1. wurtzite GaN (P63mc), In on Ga's site next to a vacancy of Ga, charge 0, spin 3/2, about Cs symmetry: DD-PBE0 on HSE06 geometries net spin magnetization summed over all Ga sites -0.03 electrons, net spin magnetization summed over all In sites 0.00 electrons, net spin magnetization summed over all N sites 3.03 electrons
2. monoclinic ZrO2 (P21/c), Ga on Zr's site next to N on O's site, charge -1, spin 1/2, on the O site with 3 Zr at a mean 2.09 Å, about C1 symmetry: DD-PBE0 on HSE06 geometries (remark: this charge is never the stable one) net spin magnetization summed over all Ga sites -0.01 electrons, net spin magnetization summed over all N sites 0.89 electrons, net spin magnetization summed over all O sites 0.13 electrons, net spin magnetization summed over all Zr sites -0.01 electrons